DFT results

[PBE+D3(BJ)] Cd3MgS2Se2 (Amm2, no. 38), +2.4% biaxial strain in the (010) plane: hole effective mass (harmonic mean over directions) = 0.313 m_0, strain-induced change in total energy = 7.041 meV per atom, avg. in-plane stress (+ = tension) = 1.931 GPa